H/Si(111) at a coverage of one H on every top-layer Si atom, etch step (*Si)GeCl3 + HF(g) + H2O(g) → *SiH + GeCl3F(g) + H2O(g) (HF breaking the last Ge-Si back bond, with H2O as the proton's relay), computational cell spanning 1.15 nm² in the surface plane | RPBE//r²SCAN+rVV10 (remark: r2SCAN+rVV10 missed its lab check on barriers) | ΔE‡ relative to the adsorbed reactants: 2.92 eV | barrier height relative to the separated reactants: 2.61 eV | backward activation energy Ea,b (adsorbed products as reference): 2.66 eV
hydroxylated α-cristobalite SiO2(101) (single silanols, 4.9 OH/nm²), reaction O-SiH(NMe2)2* + OH → O-SiH(NMe2)(OH)* + NMe2 (ligand's substitution by a radical; following O-H* + SiH(NMe2)3 → O-SiH(NMe2)2* + HNMe2; the grafted Si is bonded to one O of the surface), calculated in a cell of 1.63 square nanometers | HSE06-D3(BJ)//r²SCAN+rVV10 with a ωB97M-V cluster correction (remark: not checked against measurements; a higher saddle may lie on the way; an electron probably moves, or a bond changes, on adsorption; the surface has already gained unpaired spins) | barrier height ΔE‡ referenced to the adsorbed reactant state: 0.23 eV
amorphous HfO2 with 6.7 F per nm², ligand transfer F* + AlCl3 → Cl* + AlFCl2, which hands Cl to a top Hf atom (originally bonded to 5 F and 1 O), 1.19 nm² cell | RPBE//r²SCAN+rVV10 (remark: r2SCAN+rVV10 missed its lab check on barriers; a higher saddle may lie on the way; one patch of a glass that a learned potential made; the barrier may be largely the molecule's release from another site; the saddle may be that of another motion; the surface is metastable, as it has a lower form) | intrinsic barrier from the adsorbed state: 0.28 eV | TS energy relative to separated reactants: -0.33 eV | transition-state energy relative to the adsorbed products: 0.51 eV | effective activation energy Ea,eff (largest uphill climb from any state to a later one, desorption included): 0.92 eV
amorphous Al2O3 (bare surface), etch step CH2F2(g) → CH2F (on 1 Al and 1 O) + F (on 1 Al) (CH2F2 breaking its C-F bond), computational cell spanning 1.11 nm² in the surface plane | rev-vdW-DF2//r²SCAN+rVV10 (remark: not checked against measurements; one patch of a glass that a learned potential made) | ΔE‡ relative to the adsorbed reactants: 0.92 eV | barrier height relative to the separated reactants: 0.25 eV | reverse barrier: 2.80 eV
InF3 (01-12) surface, ligand transfer F* + SiCl4 → Cl* + SiFCl3, which hands Cl to a top In atom (originally bonded to 6 F; already with 2 Cl in place of as many F), simulation cell with a 1.17 nm² cross-section parallel to the surface | ωB97M-V//r²SCAN+rVV10 (remark: r2SCAN+rVV10 missed its lab check on barriers; a higher saddle may lie on the way; the saddle covers only a later part of the step) | intrinsic barrier from the adsorbed state: 1.35 eV | TS energy relative to separated reactants: 0.89 eV | effective activation energy Ea,eff (largest uphill climb from any state to a later one, desorption included): 1.35 eV
bare germanium (001) wafer surface, 2×1 reconstructed, reaction GeH3Cl(g) → GeH3* + Cl* (dissociative adsorption; the two halves go to facing atoms of two dimer rows) at whichever two nearby dimer atoms give the lowest path (bare Ge and bare Ge), cell cross-section 2.56 nm² parallel to the surface | r²SCAN+rVV10 (remark: this method missed its lab check on barriers; no saddle was found; the barrier from the intact adsorbed state is unknown) | activation energy relative to the initial point of the path: 0.00 eV
Si0.5Ge0.5(100), with OH on each dimer's Si and H on its Ge, on alternate sides of the row, etch step (*Ge)2(*GeH)Si(OH) + HF(g) → (*Ge)2SiF(OH) + *GeH2 (HF breaking the Si-Ge dimer bond), at the Si that starts bonded to O at 1.66, Ge at 2.39, Ge at 2.39 and Ge at 2.46 Å, whose 2.46 Å bond breaks, 1.22 nm² cell | HSE06-D3(BJ)//r²SCAN+rVV10 (remark: r2SCAN+rVV10 missed its lab check on barriers; one random arrangement of the alloy) | ΔE‡ relative to the adsorbed reactants: 1.72 eV | barrier height relative to the separated reactants: 1.13 eV | reverse barrier: 2.40 eV